{"compound": "orthorhombic La1 Pt1 Si2", "space_group": "Cmcm, orthorhombic", "method": "DFT (r2SCAN)", "ΔEf [eV atom⁻¹]": -1.10}
{"compound": "monoclinic Ta4 Ti4 W3", "space_group": "C2/m, monoclinic", "method": "r2SCAN+SOC", "remark": "doubtful: it includes the strain energy of another functional's geometry", "ΔEf [eV atom⁻¹]": -0.01}
{"compound": "high-temperature BaGeO3", "method": "SevenNet-0+D3(BJ) (machine-learned potential)", "ΔEf [eV atom⁻¹]": -2.41}
{"compound": "orthorhombic Ag1 Au2 Cu1 Sn2", "space_group": "Cmme, orthorhombic", "method": "DFT (LDA)", "remark": "doubtful: it includes the strain energy of another functional's geometry", "ΔEf [eV atom⁻¹]": -0.04}
{"compound": "ScSeS", "space_group": "P-1", "method": "DFT (LDA)", "remark": "doubtful: it includes the strain energy of another functional's geometry", "ΔEf [eV atom⁻¹]": -1.68}
{"compound": "triclinic P4 Ru1 Sn4", "space_group": "P1, triclinic", "method": "PET-OMat-S (machine-learned potential)", "ΔEf [eV atom⁻¹]": -0.15}
{"compound": "monoclinic Ba6 Bi2 K3 O3 Sb1", "space_group": "C2/m, monoclinic", "method": "optPBE-vdW", "remark": "doubtful: it includes the strain energy of another functional's geometry", "ΔEf [eV atom⁻¹]": -1.62}
{"compound": "orthorhombic Ge1 Mn5", "space_group": "Cmmm, orthorhombic", "method": "DFT (r2SCAN)", "remark": "doubtful: it includes the strain energy of another functional's geometry", "ΔEf [eV atom⁻¹]": 0.11}
{"compound": "rhombohedral Au2 Cu3 In1 Sn6", "space_group": "R-3, rhombohedral", "method": "DFT (r2SCAN)", "ΔEf [eV atom⁻¹]": -0.02}
{"compound": "AsP", "space_group": "P21/m", "method": "vdW-DF2", "remark": "doubtful: it includes the strain energy of another functional's geometry", "ΔEf [eV atom⁻¹]": 0.17}
{"compound": "Ca2ScPd4Ge3", "space_group": "P-4m2", "method": "r2SCAN+rVV10", "ΔEf [eV atom⁻¹]": -0.80}
{"compound": "orthorhombic Al1 Y4 Zn5", "space_group": "Amm2, orthorhombic", "method": "DFT (PBEsol)", "ΔEf [eV atom⁻¹]": -0.38}
{"compound": "monoclinic Si1 Sn1", "space_group": "Cm, monoclinic", "method": "SevenNet-0 (machine-learned potential)", "remark": "doubtful: it relaxed to a cell whose proportions differ from the given one's by over 8%", "ΔEf [eV atom⁻¹]": 0.13}
{"compound": "monoclinic C4 Ca2 Fe3 Mn1", "space_group": "C2, monoclinic", "method": "DFT (r2SCAN)", "remark": "doubtful: it includes the strain energy of another functional's geometry", "ΔEf [eV atom⁻¹]": -0.06}
{"compound": "Hf4Fe2PdPtSb4", "space_group": "I-4", "method": "r2SCAN+rVV10", "ΔEf [eV atom⁻¹]": -0.69}
{"compound": "tetragonal Ir1 Pt4 Rh5", "space_group": "P4/mmm, tetragonal", "method": "hybrid DFT (HSE06)", "remark": "doubtful: it includes the strain energy of another functional's geometry", "ΔEf [eV atom⁻¹]": -0.03}
{"compound": "tetragonal La1 Si1 Zn3", "space_group": "I4mm, tetragonal", "method": "BEEF-vdW", "remark": "doubtful: it includes the strain energy of another functional's geometry", "ΔEf [eV atom⁻¹]": -0.43}
{"compound": "hexagonal Ga2S3", "space_group": "P61", "observed": "Ga2S3 (Cc): formation enthalpy -516.3 kJ/mol (298 K)", "method": "rVV10", "remark": "doubtful: it includes the strain energy of another functional's geometry", "ΔEf [eV atom⁻¹]": -0.76}
{"compound": "tetragonal Cu4 La3 O2 P4", "space_group": "I4/mmm, tetragonal", "method": "r2SCAN+rVV10", "remark": "doubtful: it includes the strain energy of another functional's geometry", "ΔEf [eV atom⁻¹]": -1.59}
{"compound": "MgZrRh", "space_group": "P4/nmm", "method": "hybrid DFT (HSE06)", "remark": "doubtful: it includes the strain energy of another functional's geometry", "ΔEf [eV atom⁻¹]": -0.65}
{"compound": "Ba4Ti3SnS12", "space_group": "I4mm", "method": "DFT (PBEsol)", "ΔEf [eV atom⁻¹]": -1.52}
{"compound": "rhombohedral Hg1 O3 Si1", "space_group": "R-3c, rhombohedral", "method": "DFT (r2SCAN)", "ΔEf [eV atom⁻¹]": -1.62}
{"compound": "orthorhombic Mo6 Ta5 W1", "space_group": "Immm, orthorhombic", "method": "DFT (r2SCAN)", "ΔEf [eV atom⁻¹]": -0.19}
{"compound": "ScSbS2", "space_group": "C2/c", "method": "DFT (r2SCAN)", "ΔEf [eV atom⁻¹]": -1.35}
{"compound": "tetragonal As3 Ba2 La4 N2", "space_group": "I4/mmm, tetragonal", "method": "r2SCAN+SOC", "remark": "doubtful: it includes the strain energy of another functional's geometry", "ΔEf [eV atom⁻¹]": -1.48}
{"compound": "tetragonal Cu1 Ge2 Hf1", "space_group": "P4/nmm, tetragonal", "method": "DFT (r2SCAN)", "ΔEf [eV atom⁻¹]": -0.42}
{"compound": "orthorhombic Cu3 S5 Sr2", "space_group": "Immm, orthorhombic", "method": "DFT (r2SCAN)", "ΔEf [eV atom⁻¹]": -1.05}
{"compound": "orthorhombic Cr2 Cu1 N1", "space_group": "Pmmn, orthorhombic", "method": "DFT (PBEsol)", "ΔEf [eV atom⁻¹]": -0.22}
{"compound": "TiRh3", "space_group": "P63/mmc", "method": "rev-vdW-DF2", "remark": "doubtful: it includes the strain energy of another functional's geometry", "ΔEf [eV atom⁻¹]": -0.62}
{"compound": "tetragonal Ge3 Si1", "space_group": "I-42d, tetragonal", "method": "DFT (PBEsol)", "ΔEf [eV atom⁻¹]": 0.01}
{"compound": "orthorhombic Br1 Cs4 F3", "space_group": "Pmmm, orthorhombic", "method": "hybrid DFT (HSE06)", "ΔEf [eV atom⁻¹]": -2.46}
{"compound": "orthorhombic I1 O2 Ta1", "space_group": "Cmcm, orthorhombic", "method": "SevenNet-0+D3(BJ) (machine-learned potential)", "ΔEf [eV atom⁻¹]": -2.25}